amorphous phase of InGaZnO4 (270 K/ps quench), In atom (bonded to 5 O and 1 H; to 5 O without the defect; 1.77 Å from the defect) at interstitial H (charge -1; as H on metal; nearest metals Zn at 1.6 Å, In at 1.8 Å, Ga at 2.5 Å, Zn at 3.0 Å and In at 3.2 Å) / DFT (r2SCAN) (remark: not checked against measurements; a learned potential made the glass; usually not the lowest form at this charge; without the cell's charged background, about 0.2 eV higher per unit of positive charge; with the core hole its sign may differ) / initial-state In 1s binding-energy shift (relative to its element's mean in the defect-free film): -0.14 eV / initial-state In 1s binding-energy shift (relative to the same atom without the defect): -0.33 eV